{"compound": "Co2Ni4Si3", "space_group": "Pnma", "method": "r²SCAN", "fully quasi-harmonic mean linear thermal expansivity at room temperature computed with r2SCAN [10⁻⁶/K]": 11.2, "r²SCAN fraction of the positive part of CTE(300 K) compensated by modes with γi < 0 [%]": 0.00, "r²SCAN coefficient of thermal expansion along the direction of lowest expansion at room temperature [10⁻⁶/K]": 9.7, "maximum directional CTE α_max (r2SCAN, 300 K) [10⁻⁶/K]": 12.1}
{"compound": "Lu3InC", "space_group": "Pm-3m", "method": "r²SCAN", "fully quasi-harmonic mean linear thermal expansivity at room temperature computed with r2SCAN [10⁻⁶/K]": 8.2, "r²SCAN fraction of the positive part of CTE(300 K) compensated by modes with γi < 0 [%]": 0.00}
{"compound": "AgCuAl2S4 (silver copper aluminum sulfide)", "space_group": "I-4", "method": "r²SCAN", "fully quasi-harmonic mean linear thermal expansivity at room temperature computed with r2SCAN [10⁻⁶/K]": 8.3, "r²SCAN fraction of the positive part of CTE(300 K) compensated by modes with γi < 0 [%]": 5, "r²SCAN coefficient of thermal expansion along the direction of lowest expansion at room temperature [10⁻⁶/K]": 0.3, "maximum directional CTE α_max (r2SCAN, 300 K) [10⁻⁶/K]": 11.9}